Calculated properties

Ti2HgCl4 (C2/m), at 2 GPa; DFT-LDA; calculated bandgap energy 0.17 eV
NaSr₂AcTe₂Se₂ (P2/m, monoclinic), uniaxial strain ∥ [010]: +1%; HSE; calculated bandgap energy 2.09 eV
CoRh₂Ni (I4̄m2, tetragonal); DFT-LDA; calculated bandgap energy 0.00 eV
In₄GaP₅ (I4̄, tetragonal), uniaxial strain ∥ [100]: -1.5%; HSE; calculated bandgap energy 1.55 eV [experiment: unstrained Ga0.2In0.8P (alloy, F-43m): band gap 1.54 eV (single crystal, 300 K, direct, absorption)]